Within HSE06 on r2SCAN geometries, C-doped cubic BN (F-43m) with 1.56% of the N sites substituted (1.3×10²¹ cm⁻³) (non-SOC calculation, ordered array of charge-neutral dopants, undoped r2SCAN cell parameters, dopant point group 3m) (remark: not checked against measurements) is found to have a calculated energy gap of the pure host crystal of 5.786 eV.